{"formula": "(2×1) Si0.5Ge0.5(100) with one hydrogen atom chemisorbed on each atom of the surface dimers", "case": "etch step (*Ge)2(*GeH)Si(OH) + H2O(g) → (*Ge)2Si(OH)2 + *GeH2 (H2O breaking the Si-Ge dimer bond), 1.22 nm² slab cell, reaction at the Si with starting bonds of 1.66 Å to O and 2.39, 2.39 and 2.46 Å to Ge, of which the 2.46 Å one is cleaved", "xc": "rev-vdW-DF2//r²SCAN+rVV10", "remark": "not checked against measurements; one random arrangement of the alloy", "ΔE_ads prior to reaction (< 0 when bound) [eV]": -0.49}
{"formula": "clean GaSb(110)", "case": "reaction CBr4(g) → CBr3* + Br* (dissociative adsorption; CBr3 goes to the Sb atom and Br to the Ga atom) at two bonded surface atoms (bare Ga and bare Sb), 1.58 nm² cell", "xc": "HSE06-D3(BJ)//r²SCAN+rVV10", "remark": "not checked against measurements", "adsorption energy of the reactant before it reacts (negative values mean binding) [eV]": -0.76, "product energy referenced to the separated reactants [eV]": -2.72}
{"formula": "six-coordinated surface site of ScF3(100)", "case": "ligand transfer F* + Al(CH3)3 → CH3* + AlF(CH3)2, which hands CH3 to a top Sc atom (originally bonded to 6 F), 1.62 nm² surface cell", "xc": "r²SCAN+rVV10", "remark": "not checked against measurements", "ΔE_ads before reaction (negative if bound) [eV]": -1.97, "ΔE_rxn (separated reactants → separated products) [eV]": 0.53, "energy change from the separated reactants to the products as adsorbed, desorption not included [eV]": -1.97, "energy of the desorbed gaseous product relative to its adsorbed state [eV]": 2.50}
{"formula": "4H-SiC(11-20) with H on all other sites", "case": "reaction N2(g) → N2* (addition to dangling bonds; one N atom bonds to each site) at two top atoms that face each other across a trough (bare Si and bare C), 1.07 nm² surface cell", "xc": "rev-vdW-DF2//r²SCAN+rVV10", "remark": "not checked against measurements; one of the step's bonds has already formed", "adsorption energy of the reactant before it reacts (negative values mean binding) [eV]": -0.55}
{"formula": "2×1-reconstructed Ge(001), otherwise Cl-terminated", "case": "reaction Si3H8(g) → Si2H5* + SiH3* (dissociative adsorption) at the two atoms of one dimer (bare Ge and bare Ge), 2.56 nm² surface cell", "xc": "r²SCAN+rVV10", "remark": "not checked against measurements", "adsorption energy of the reactant before it reacts (negative values mean binding) [eV]": -1.06}
{"formula": "0.5 ML O/W(110) in the (2×1) phase with O in threefold hollows", "case": "reaction InMe3 → InMe2* + Me* (dissociative adsorption), 1.13 nm² surface cell", "xc": "rev-vdW-DF2//r²SCAN+rVV10", "remark": "not checked against measurements", "adsorption energy of the reactant before it reacts (negative values mean binding) [eV]": -0.66, "product energy referenced to the separated reactants [eV]": -1.55, "energy change from the separated reactants to the product, at the best site located [eV]": -1.98}
{"formula": "bare GaN(10-10)", "case": "etch step SOCl2(g) → Cl (on 1 Ga) + SOCl (on 1 Ga and 1 N) (SOCl2 breaking its S-Cl bond), 0.99 nm² cell", "xc": "r²SCAN+rVV10", "remark": "not checked against measurements", "ΔE_ads prior to reaction (< 0 when bound) [eV]": -0.78}
{"formula": "β-Si3N4(0001) with respective OH and NH surface densities of 6.0 and 6.0 nm⁻²", "case": "reaction O-H* + WF6 → O-WF5* + HF (first ligand exchange), 1.50 nm² supercell", "xc": "HSE06-D3(BJ)//r²SCAN+rVV10 with a ωB97M-V cluster correction", "remark": "not checked against measurements; includes a rearrangement of the surface; other bonds change too", "ΔE_ads of the pre-reaction complex (negative when bound) [eV]": -0.64}
{"formula": "α-cristobalite SiO2(101) with 4.9 Q3 silanols (single Si-OH) per nm²", "case": "reaction O-Cu(hfac)* + H2O → O-Cu(OH)* + Hhfac (co-reactant's ligand exchange; following O-H* + Cu(hfac)2 → O-Cu(hfac)* + Hhfac; the grafted Cu is bonded to one O of the surface), 1.63 nm² surface cell", "xc": "rev-vdW-DF2//r²SCAN+rVV10", "remark": "not checked against measurements", "adsorption energy of the reactant before it reacts (negative values mean binding) [eV]": -0.81, "ΔE_rxn from the separated reactants to the separated products [eV]": 0.82, "E_rxn with the gaseous product still adsorbed, relative to the separated reactants [eV]": 0.44, "energy needed to release the adsorbed product into the gas phase [eV]": 0.39}
{"formula": "InN(11-20) clean surface", "case": "reaction Ga(CH3)3(g) → Ga(CH3)2* + CH3* (dissociative adsorption; Ga(CH3)2 goes to the N atom and CH3 to the In atom) at two bonded surface atoms (bare In and bare N), 1.40 nm² surface cell", "xc": "r²SCAN+rVV10", "remark": "not checked against measurements", "adsorption energy of the reactant before it reacts (negative values mean binding) [eV]": -1.99, "product energy referenced to the separated reactants [eV]": -2.19}
{"formula": "clean AlN(0001)-2×2 with Al adatoms", "case": "reaction AlCl3(g) → AlCl2* + Cl* (dissociative adsorption; AlCl2 goes to the Al adatom and Cl to the Al rest atom) at an adatom and the nearest rest atom (bare Al and bare Al), 1.00 nm² cell", "xc": "RPBE//r²SCAN+rVV10", "remark": "not checked against measurements", "adsorption energy of the reactant before it reacts (negative values mean binding) [eV]": -2.23}
{"formula": "AlSb(110) clean surface", "case": "reaction PH3(g) → PH2* + H* (dissociative adsorption; PH2 goes to the Al atom and H to the Sb atom) at two bonded surface atoms (bare Al and bare Sb), 1.61 nm² surface cell", "xc": "rev-vdW-DF2//r²SCAN+rVV10", "remark": "not checked against measurements", "adsorption energy of the reactant before it reacts (negative values mean binding) [eV]": -0.85, "product energy referenced to the separated reactants [eV]": -0.15, "energy change from the separated reactants to the product, at the best site located [eV]": -0.45}
{"formula": "Si(111), with one Cl on each top Si atom", "case": "etch step (*Si)2SiCl2 + Cl(g) → (*Si)SiCl3 + *Si• (Cl• breaking the Si-Si back bond; once the site has reacted with 1 Cl2), 1.15 nm² cell", "xc": "HSE06-D3(BJ)//r²SCAN+rVV10 with a CCSD(T) cluster correction", "remark": "not checked against measurements; an adsorbed atom starts beneath the surface; includes the strain of a crowded layer; without the halogen atom's spin-orbit coupling", "ΔE_ads before reaction (negative if bound) [eV]": -0.12}
{"formula": "clean monoclinic WO3(001)", "case": "reaction N2H4 → NHNH2* + H* (dissociative adsorption), 1.08 nm² surface cell", "xc": "RPBE//r²SCAN+rVV10", "remark": "not checked against measurements", "adsorption energy of the reactant before it reacts (negative values mean binding) [eV]": -0.60}
{"formula": "clean monoclinic HfO2(-111)", "case": "reaction SiH2(NEt2)2 → SiH2(NEt2)* + NEt2* (dissociative adsorption), 1.31 nm² surface cell", "xc": "r²SCAN+rVV10", "remark": "not checked against measurements", "adsorption energy of the reactant before it reacts (negative values mean binding) [eV]": -1.96, "product energy referenced to the separated reactants [eV]": -1.83, "energy change from the separated reactants to the product, at the best site located [eV]": -2.41}
{"formula": "surface-fluorinated bixbyite In2O3(111) (F coverage: 3.4 atoms/nm²)", "case": "ligand transfer F* + Si(CH3)4 → CH3* + SiF(CH3)3, which hands CH3 to a top In atom (originally bonded to 3 O and 3 F), 1.78 nm² surface cell", "xc": "HSE06-D3(BJ)//r²SCAN+rVV10", "remark": "not checked against measurements; the reagent may bind far more strongly at the surface's O", "ΔE_ads before reaction (negative if bound) [eV]": -0.46}